When YHgGa2Al in F222 is calculated with PET-OMat-S (machine-learned potential), the maximum zone-centre phonon frequency ω_max of the modelled cell is 266.1 cm⁻¹.
When monoclinic Mg2Zn2S3O in Cm is calculated with r2SCAN meta-GGA, the maximum zone-centre phonon frequency ω_max of the modelled cell is 544.5 cm⁻¹ and the enthalpy of mixing ΔH_mix from the Cm end members MgZnS2 and MgZnO2 is 77.49 meV atom⁻¹.